Calculated properties

* Sc4Pt7Ga6 in Im-3m, no. 229: DFT (PBE) energy of formation -1.00 eV per atom
* Eu2CuO4 in I4/mmm, no. 139: r2SCAN meta-GGA energy of formation -2.48 eV per atom